First-principles data

When Sr2YAsO6 [R-3] is calculated with DFT-r2SCAN, the distance to the next valence band is 0.00 eV. We ran r²SCAN+rVV10 on BaAgInTe3 [P2_1/m] and found that its mean Bader charge (Ag) is 0.05 e, its mean Bader charge (Ba) is 1.40 e, its mean Bader charge (In) is 0.97 e and its mean Bader charge (Te) is -0.81 e. We ran r²SCAN+rVV10 on C14H13NO4S [P21] and found that its energy above hull is 218 meV/atom, its cohesive energy is 5.02 eV/atom and its density is 1.56 g/cm³. When CaNiNb2N4 [Cmcm] is calculated with DFT-r2SCAN, the quadrupole coupling size (Ni) is 9.92 MHz, the highest NQR line (Ni) is 5.23 MHz, the field gradient Vzz (Nb) is -3.23 ×10²¹ V/m², the field gradient's asymmetry (Nb) is 0.53, the quadrupole coupling size (Nb) is 25.0 MHz and the highest NQR line (Nb) is 4.07 MHz. We ran r²SCAN+rVV10 on Bi2Te3 [Pnma] and found that its mean Bader basin volume (Bi) is 28.4 Å³ and its mean Bader basin volume (Te) is 39.6 Å³. When Ta2MnFe3 [P6_3/mmc] is calculated with DFT-r2SCAN, the resistivity times mean free path along worst axis is 32.8 ×10⁻¹⁶ Ω m² and the spin polarisation of current is 2 %. When CaAgAuIn [F-43m] is calculated with DFT-r2SCAN, the mean interband ε2 from 800 to 2500 nm is 41. We ran r²SCAN+rVV10 on NiTiTe2 [Cmce] and found that its nearest neighbours (Ni–Ni) is 2.48 Å, its nearest neighbours (Ni–Te) is 2.52 Å and its nearest neighbours (Ni–Ti) is 2.55 Å. We ran DFT-r2SCAN on Ti6CoIn2 [P-62m] and found that its mean Bader charge (Ti) is 0.92 e, its mean Bader charge (Co) is -2.41 e and its mean Bader charge (In) is -1.56 e. When Pa2ScB6C3 [P6/mmm] is calculated with DFT-r2SCAN, the states at the Fermi level per eV per atom of its element (Pa 6d) is 0.27, the states at the Fermi level per eV per atom of its element (Pa 5f) is 1.69, the states at the Fermi level per eV per atom of its element (Sc 3d) is 0.66, the states at the Fermi level per eV per atom of its element (B 2p) is 0.098 and the states at the Fermi level per eV per atom of its element (C 2p) is 0.12. We ran DFT-r2SCAN on HfZrTiNi3PdAs4 [Pm] and found that its mean Bader basin volume (Hf) is 13.4 Å³, its mean Bader basin volume (Zr) is 13.6 Å³, its mean Bader basin volume (Ti) is 10.2 Å³, its mean Bader basin volume (Ni) is 13.1 Å³, its mean Bader basin volume (Pd) is 17.7 Å³ and its mean Bader basin volume (As) is 20.4 Å³. When CeNi(BO3)2 [R-3] is calculated with r²SCAN+U, the nearest neighbours (B–O) is 1.38 Å, the nearest neighbours (Ni–O) is 2.08 Å and the nearest neighbours (Ce–O) is 2.29 Å. We ran DFT-r2SCAN on monoclinic SrC2 and found that its mean Bader basin volume (Sr) is 18.7 Å³ and its mean Bader basin volume (C) is 19.6 Å³. When CaHf2Ni9 [R-3m] is calculated with DFT-r2SCAN, the quadrupole coupling size (Hf) is 652 MHz and the highest NQR line (Hf) is 140 MHz. We ran DFT-r2SCAN on Pd2AlBi [P4/mmm] and found that its resistivity times mean free path along worst axis is 14.3 ×10⁻¹⁶ Ω m². We ran DFT-r2SCAN on tin-119 Mössbauer spectra of TaPd6Sn [P4/mmm] and found that its isomer shift against CaSnO3 or SnO2 (Sn) is 1.63 mm/s and its quadrupole splitting (Sn) is 0.02 mm/s. We ran r²SCAN+rVV10 on W(PO4)2 [P-3m1] and found that its bulk modulus is 90 GPa. We ran r²SCAN+rVV10 on C14H16FeN2O6 [P21/c] and found that its elastic constant (C46) is -0.8 GPa. When C18H11F [P2_1] is calculated with r²SCAN with spin–orbit coupling, the valence spin splitting is 0.00 meV and the conduction spin splitting is 0.00 meV. When K2EuNb5O15 [Pbam] is calculated with DFT-r2SCAN, the energy above hull is 4 meV/atom, the cohesive energy is 6.33 eV/atom and the density is 5.02 g/cm³. When C13H10NO2P [C2] is calculated with r²SCAN+rVV10 shifted to the HSE06 gap, the refractive index at 589 nm (at 4° from c) is 1.72, the refractive index at 589 nm (along b) is 1.83 and the refractive index at 589 nm (nearly perpendicular to the bc plane) is 1.94. When RbVO(P2O7) [P21/c] is calculated with DFT-r2SCAN, the electron effective mass is 11.00 electron masses. We ran DFT-r2SCAN on BaSrLa4O8 [Pmc21] and found that its electron effective mass is 1.10 electron masses. We ran DFT-r2SCAN on Sr2InGa7 [P-4m2] and found that its colour CIELAB (L*) is 81, its colour CIELAB (a*) is 2, its colour CIELAB (b*) is -4 and its colour CIELAB (C*) is 4. When Zr6NbZn5 [Immm] is calculated with DFT-r2SCAN, the field gradient Vzz (Nb) is 0.86 ×10²¹ V/m², the field gradient's asymmetry (Nb) is 0.31, the quadrupole coupling size (Nb) is 6.66 MHz and the highest NQR line (Nb) is 1.10 MHz. When iridium-193 Mössbauer spectra of Sc4IrCl4 [C2/c] is calculated with DFT-r2SCAN, the isomer shift against Ir metal (Ir) is 2.34 mm/s. When Mn4Ge7 [P-4c2] is calculated with DFT-r2SCAN, the formation energy is 0.05 eV per atom. When La3Al2Si4 [C2/m] is calculated with DFT-r2SCAN, the formation energy is -0.64 eV per atom. When Rb [Im-3m] is calculated with DFT-r2SCAN, the absorption of a small sphere in water (400 to 700 nm) is 36 μm²/μm³ and the absorption of a small sphere in water (700 to 1350 nm) is 66 μm²/μm³. When Ti5FeRu4 [P4/mmm] is calculated with DFT-r2SCAN, the states at the Fermi level per eV per atom of its element (Ti 3d) is 0.24, the states at the Fermi level per eV per atom of its element (Fe 3d) is 0.30 and the states at the Fermi level per eV per atom of its element (Ru 4d) is 0.12. When KGaNpO5 [C2/c] is calculated with DFT-HSE06, the theoretical least direct gap is 3.60 eV. We ran DFT-r2SCAN on GdTbAg2Se4 [Cmm2] and found that its volume is 24.9 Å³ per atom.